We ran r²SCAN+D3(BJ) on an arsenic atom occupying a selenium lattice site (As_Se) (next to 1 In) in YInSe3 in R3m (substitution level 1/21) and found that its substitution energy is 2.46 eV.
When an iodine atom occupying a bromine lattice site (I_Br) in LiBr in F-43m (substitution level 1/27) is calculated with r²SCAN+D3(BJ)-ATM, the substitution energy is 0.70 eV.
When Sn substituting for Pb in Pb2TiNbO6 in P4/mmm (1 in 8) is calculated with PBEsol, the substitution energy is 0.30 eV.
When a germanium atom occupying a nickel lattice site (Ge_Ni) in L12 Ni3Fe in Pm-3m (substitution level 1/24) is calculated with optB86b-vdW (remark: doubtful: it includes the strain energy of another functional's geometry), the substitution energy is -0.06 eV.
When an iridium atom occupying an iron lattice site (Ir_Fe) in CuAl2-type FeSn2 (substitution level 1/8) is calculated with r2SCAN (remark: not the ground state), the substitution energy is -0.99 eV.
We ran HSE06 on an arsenic atom occupying a germanium lattice site (As_Ge) (9-fold site) in LaNi6Ge4 in P-6m2 (substitution level 1/12) (remark: doubtful: it includes the strain energy of another functional's geometry) and found that its substitution energy is -0.18 eV.
When Cd substituting for Li in KLi2AcBi2 in P-3m1 (1 in 8) is calculated with HSE06 (remark: doubtful: it includes the strain energy of another functional's geometry), the substitution energy is 1.13 eV.
We ran PBEsol on a carbon atom occupying an arsenic lattice site (C_As) (site 2 of 3) in In6N2PAs3 in P1 (substitution level 1/6) and found that its substitution energy is 2.88 eV.
We ran PET-OMat-S (machine-learned potential) on In substituting for Al in 2H-CuAlO2 in P63/mmc (1 in 18) and found that its substitution energy is 4.85 eV.
When Zr substituting for Hf in Hf4AlP in I422 (1 in 16) is calculated with optPBE-vdW (remark: doubtful: it includes the strain energy of another functional's geometry), the substitution energy is -0.10 eV.
We ran AM05 on a silver atom occupying a copper lattice site (Ag_Cu) in KNaCuAs in P21/m (substitution level 1/8) (remark: doubtful: it includes the strain energy of another functional's geometry) and found that its substitution energy is -0.13 eV.
We ran mBEEF on a tin atom occupying a silicon lattice site (Sn_Si) (site 2 of 2) in AuSiAs in P1 (substitution level 1/12) (remark: doubtful: it includes the strain energy of another functional's geometry) and found that its substitution energy is 0.29 eV.
When a platinum atom occupying a ruthenium lattice site (Pt_Ru) in TaRuRh2 in P4/mmm (substitution level 1/8) is calculated with r2SCAN, the substitution energy is -1.07 eV.
When an iridium atom occupying a tin lattice site (Ir_Sn) (6-fold site) in Sn3O4 in P21/c (substitution level 1/12) is calculated with rVV10, the substitution energy is 3.14 eV.
We ran N12 on a zinc atom occupying a palladium lattice site (Zn_Pd) (site 1 of 5) in MgHf3Pd12 in P4/mmm (substitution level 1/24) (remark: doubtful: it includes the strain energy of another functional's geometry) and found that its substitution energy is -0.59 eV.
We ran PBEsol on a bismuth dopant on an iridium site in tetragonal IrLaSiN in P4/nmm, no. 129 (1 in 8) and found that its substitution energy is 4.91 eV.
We ran HSE06 on Si substituting for Bi in K2AuBi in Cmcm (1 in 8) and found that its substitution energy is 1.56 eV.
When a bismuth atom occupying a tin lattice site (Bi_Sn) (site 1 of 2) in ordered Si0.5Ge0.25Sn0.25 in R3m (substitution level 1/8) is calculated with HSE06, the substitution energy is 1.30 eV.
When As substituting for Te (site 1 of 3) in Ba2AlTe4 in P21/m (1 in 16) is calculated with optPBE-vdW (remark: doubtful: it includes the strain energy of another functional's geometry), the substitution energy is 1.75 eV.
We ran PET-OMat-S (machine-learned potential) on Ag substituting for Zr in rock-salt ZrN in Fm-3m (1 in 27) and found that its substitution energy is 4.81 eV.
When a sulfur atom occupying a nitrogen lattice site (S_N) (site 1 of 5) in InAl5N5As in P3m1 (substitution level 1/15) is calculated with PBEsol, the substitution energy is 1.83 eV.
We ran PET-OMat-S (machine-learned potential) on In substituting for Al in AgAl in Fd-3m (1 in 16) and found that its substitution energy is 0.34 eV.
We ran r2SCAN on a cobalt atom occupying a silver lattice site (Co_Ag) in AgAlO2 in Pna21 (substitution level 1/8) and found that its substitution energy is 0.37 eV.
When Na substituting for Zr in HfZrB4 in P6/mmm (1 in 4) is calculated with rev-vdW-DF2 (remark: doubtful: it includes the strain energy of another functional's geometry), the substitution energy is 4.61 eV.
We ran HSE06 on a gold atom occupying an arsenic lattice site (Au_As) in CdAs2 in I4122 (substitution level 1/16) (remark: doubtful: it includes the strain energy of another functional's geometry) and found that its substitution energy is 1.43 eV.
We ran HSE06 on a chlorine atom occupying a sulfur lattice site (Cl_S) (next to 3 Sn) in WSn3S4Se4 in R3m (substitution level 1/8) and found that its substitution energy is -1.45 eV.
When a titanium atom occupying an iron lattice site (Ti_Fe) in Fr2NaFeCl6 in Fm-3m (substitution level 1/4) is calculated with r2SCAN (remark: doubtful: the run may have ended in a false, metastable or unconverged electronic or spin state), the substitution energy is -3.48 eV.
We ran PBEsol on a titanium atom occupying a niobium lattice site (Ti_Nb) (next to 12 Nb, 1 Pd and 1 W) in Nb6WPd in I4/mmm (substitution level 1/24) and found that its substitution energy is -0.08 eV.
When a tungsten atom occupying a tantalum lattice site (W_Ta) in Ta2VO6 in P42/mnm (substitution level 1/8) is calculated with r2SCAN (remark: not the ground state), the substitution energy is 3.51 eV.
We ran r²SCAN+D3(BJ) on a bismuth atom occupying a selenium lattice site (Bi_Se) (next to 1 Sn and 2 Ta) in VSn2TaSe8 in P2/m (substitution level 1/16) and found that its substitution energy is 1.07 eV.
When S substituting for Se (next to 3 Cd and 1 Mg) in MgCd6ZnSe8 in P-42m (1 in 16) is calculated with r2SCAN, the substitution energy is -0.17 eV.
When a sulfur atom occupying an oxygen lattice site (S_O) in CaZrTeO6 in P312 (substitution level 1/18) is calculated with r2SCAN, the substitution energy is 2.97 eV.